Calculated properties

| formula | symmetry | case | method | remark | result |
|---|---|---|---|---|---|
| monoclinic HfO2 | P21/c | Ni on Hf's site, charge -2, spin 1, about C1 symmetry, nucleus: O with 3 Hf at 2.08 to 2.20 Å and 1 Ni at 2.30 Å, 2.3 Å from the atom with the most spin | HSE | - | isotropic hyperfine parameter a for ¹⁷O -9.78 MHz; anisotropic part b of the ¹⁷O hyperfine interaction (A∥ = a_iso + 2b) -2.81 MHz; ¹⁷O CQ 0.41 MHz; quadrupole asymmetry parameter 0.74; Voronoi spin population of the atom 0.024 electrons; l = 0 projected spin population in the atom's PAW sphere 0.002 electrons |
| alpha-alumina | No. 167 | H in an interstitial position paired with a Cl-for-O substitution (H_i–Cl_O), charge +1, spin 1/2, about C1 symmetry, nucleus: O with 4 Al at 1.86 to 1.98 Å and 1 H at 2.03 Å, 2.03 Å from the atom with the most spin | HSE | this charge is never the stable one | isotropic hyperfine parameter a for ¹⁷O -34.4 MHz; anisotropic part b of the ¹⁷O hyperfine interaction (A∥ = a_iso + 2b) -9.23 MHz; ¹⁷O CQ 2.21 MHz; quadrupole asymmetry parameter 0.49; Voronoi spin population of the atom 0.050 electrons; l = 0 projected spin population in the atom's PAW sphere 0.004 electrons |
| quartz (silica) | No. 154 | vacant O site paired with a B-for-Si substitution (Va_O–B_Si), charge 0, spin 1/2, about C1 symmetry, nucleus: O with 1 B at 1.36 Å and 1 Si at 1.61 Å, 3.95 Å from the atom with the most spin | PBEsol on HSE06 geometries | - | isotropic hyperfine parameter a for ¹⁷O -4.25 MHz; anisotropic part b of the ¹⁷O hyperfine interaction (A∥ = a_iso + 2b) -1.02 MHz; ¹⁷O CQ -6.03 MHz; Voronoi spin population of the atom 0.015 electrons |
| monoclinic IGZO | No. 10 | vacant Ga site paired with a W-for-In substitution (Va_Ga–W_In), Ga and Zn ordered in rows, charge +1, spin 1/2, on the In site with 6 O at a mean 2.19 Å, about C1 symmetry, nucleus: O with 2 Zn at 1.96 to 1.97 Å and 1 Ga at 2.15 Å, with the most spin | PBEsol on HSE06 geometries | not fully relaxed | isotropic hyperfine parameter a for ¹⁷O -19.9 MHz; anisotropic part b of the ¹⁷O hyperfine interaction (A∥ = a_iso + 2b) -79.5 MHz; ¹⁷O CQ -7.28 MHz; Voronoi spin population of the atom 0.555 electrons |
| monoclinic ZrO2 | P21/c | Ge on Zr's site, charge -1, spin 1/2, about C1 symmetry, nucleus: O with 1 Ge at 1.87 Å and 2 Zr at 2.11 to 2.12 Å, 1.87 Å from the atom with the most spin | r²SCAN on HSE06 geometries | this charge is never the stable one; in a test radical the isotropic part was over 25% off the all-electron value | isotropic hyperfine parameter a for ¹⁷O -21.9 MHz; anisotropic part b of the ¹⁷O hyperfine interaction (A∥ = a_iso + 2b) -9.83 MHz |
| HfZrO4 | Pc | interstitial N, polar orthorhombic phase, Hf and Zr in alternate (001) planes, charge 0, spin 1/2, about C1 symmetry, nucleus: O with 2 Zr at 2.10 to 2.37 Å and 2 Hf at 2.13 to 2.21 Å, 2.64 Å from the atom with the most spin | HSE | - | isotropic hyperfine parameter a for ¹⁷O -10.4 MHz; anisotropic part b of the ¹⁷O hyperfine interaction (A∥ = a_iso + 2b) -3.07 MHz; ¹⁷O CQ -1.04 MHz; quadrupole asymmetry parameter 0.20; Voronoi spin population of the atom 0.017 electrons; l = 0 projected spin population in the atom's PAW sphere 0.001 electrons |
| wurtzite zinc oxide | No. 186 | vacant O site (Va_O), charge +1, spin 1/2, about C3v symmetry, nucleus: O with 4 Zn at 1.92 to 2.01 Å, 3.25 Å from the atom with the most spin, mean of 9 alike | HSE | this charge is never the stable one | isotropic hyperfine parameter a for ¹⁷O -14.5 MHz; anisotropic part b of the ¹⁷O hyperfine interaction (A∥ = a_iso + 2b) -3.67 MHz; ¹⁷O CQ -0.86 MHz; quadrupole asymmetry parameter 0.19; Voronoi spin population of the atom 0.023 electrons; l = 0 projected spin population in the atom's PAW sphere 0.002 electrons |